[r2SCAN+D3(BJ)] rhombohedral LaAlO3 in R-3c, Sn substituting for Al, 1 in 8: substitution energy = 7.63 eV
[rVV10] Mg5SSe4 in Immm, (010) surface, 10.8 Å film (remark: doubtful: it includes the strain energy of another functional's geometry): specific surface energy = 0.48 J m⁻²
[PBEsol] CuAu3 in P6_3/mmc, #194, (10-11) face, 10.1 Å film: work function = 4.89 eV
[HSE06] Pd2Co in C2/m, #12, (001) face, 11.9 Å film (remark: doubtful: the cells may be in different spin or electronic states, so their differences needn't come from the stated change): electronic DOS in a window of about ±0.2 eV centered on the Fermi energy = 0.269 states/eV per atom, near-EF spin polarization = -24.11 %, largest local magnetic moment (spin contribution) = 2.456 μ_B
[HSE06] Zr2Hf3CN4 in I4mm, #107: electronic DOS in a window of about ±0.4 eV centered on the Fermi energy = 0.224 states/eV per atom
[HSE06] Ir2Y in P6_3/mmc, #194, Ta-for-Y substitution, 25% Ta: electronic DOS in a window of about ±0.4 eV centered on the Fermi energy = 0.435 states/eV per atom
[AM05] Th2Al2C3 in Pnnm, Zr substituting for Th, 1 in 8 (remark: doubtful: it includes the strain energy of another functional's geometry): substitution energy = 0.43 eV
[r2SCAN] Ag2Rh4Sc2B in I4/mmm, #139: atomic volume = 14.8 Å³/atom